Simulation summary

| formula | case | functional | remark | infrared intensity (per cell, field normal to the surface) [km/mol] |
|---|---|---|---|---|
| Q³ α-cristobalite SiO2(101) surface (4.9 SiOH nm⁻²) | band of the O-H stretch of hydrogen-bonded OH bonded to Si (one mode per cell) at the reacting site before the step Hf-O-H* + Ti(OMe)4 → Hf-O-Ti(OMe)3* + MeOH (earlier: HfCl4 binds at O-H and loses Cl as HCl, then H2O replaces the grafted group's Cl with OH, releasing HCl (three times)), 1.6 nm² cell | r2SCAN+rVV10 | not checked against measurements | 250 |